1. Si(111), with one H on each top Si atom, then modified (added H: 10.4 per nm²), recoil ejection of SiH2 from the surface, recoil group: whole SiH2, direction: outward normal, Si-Si bonds to surface: 2, depth of group's Si below highest atom: 1.48 Å, cell: 1.15 nm², temperature: 0 K: r²SCAN (remark: this method missed its lab check on differences between elements' cohesive energies) energy required to fully detach neutral SiH2 without re-optimisation of either fragment 5.38 eV